Simulation summary

Within r²SCAN, Mg2ZnF6 [Pnnm] is found to have a density of states effective mass for electrons of 0.56 m_e, an electron effective density of states (Nc) at 300 K of 1e+19 per cm³, an energy difference between the first and second conduction bands of 1.85 eV, an effective mass of holes of 11 m_e, a valence-band density-of-states effective mass of 18 m_e and an effective DOS Nv (T = 300 K) of 2e+21 per cm³.
Within r²SCAN, Sc3O3Se [R-3] is found to have an electron effective mass of 0.76 m_e.